First-principles data

Task: estimate the r2SCAN meta-GGA result for Mn$_5$Sb$_4$ (space group P$\bar{6}$m2, hexagonal).
Answer: Mn–Sb nearest-neighbor distance 2.52 Å and Mn–Mn nearest-neighbor distance 2.69 Å

Q: What does r2SCAN+rVV10 give for Cs$_2$MnS$_2$ (space group Ibam, orthorhombic)?
A: The V$_{zz}$(Cs) is -5.07 ×10²¹ V/m², the asymmetry parameter η of the Cs EFG tensor is 0.04, the magnitude of C$_Q$(Cs) is 0.421 MHz, the frequency of the uppermost Cs NQR line is 0.090 MHz, the V$_{zz}$(Mn) is -2.21 ×10²¹ V/m² and the asymmetry parameter η of the Mn EFG tensor is 0.10.

Q: What does r2SCAN shifted to the HSE06 gap give for Li$_2$Mg$_3$NpS$_6$ (space group C2/m, monoclinic)?
A: The principal refractive index at 589 nm (12° from b) is 2.36, the refractive index for 589 nm light polarised at an angle of 14° to the a-axis is 2.37 and the refractive index (589 nm, nearly ⊥ ab plane) is 2.42.

Task: estimate the r2SCAN meta-GGA result for Zr6FePt2 (space group Amm2).
Answer: volume 19.6 Å^3/atom

Q: What does r2SCAN meta-GGA give for Ir$_2$Ga$_2$Si (space group P$\bar{3}$m1, trigonal)?
A: The ε$_2$ at 0.5 eV excluding the intraband (Drude) term is 31, the ε$_2$ at 0.75 eV excluding the intraband (Drude) term is 21, the ε$_2$ at 1 eV excluding the intraband (Drude) term is 10, the ε$_2$ at 1.25 eV excluding the intraband (Drude) term is 14, the ε$_2$ at 1.5 eV excluding the intraband (Drude) term is 9.0 and the ε$_2$ at 2 eV excluding the intraband (Drude) term is 7.6.

Task: estimate the r2SCAN meta-GGA result for Y$_3$IrAl$_3$SnSi (space group P$\bar{6}$, hexagonal).
Answer: reflectivity at 450 nm 50 %, reflectivity at 550 nm 49 %, reflectivity at 633 nm 49 % and reflectivity at 650 nm 49 %

Q: What does r2SCAN meta-GGA give for Th$_6$Cd$_{23}$ (space group Fm$\bar{3}$m, cubic)?
A: The stiffness matrix element C$_{11}$ is 106 GPa, the stiffness matrix element C$_{12}$ is 55.3 GPa and the stiffness matrix element C$_{44}$ is 39.3 GPa.

Task: estimate the r2SCAN meta-GGA result for Y2MnAl3 (space group R-3m).
Answer: V$_{zz}$(Al) -1.55 ×10²¹ V/m², asymmetry parameter η of the Al EFG tensor 0.51, magnitude of C$_Q$(Al) 5.51 MHz and frequency of the uppermost Al NQR line 1.58 MHz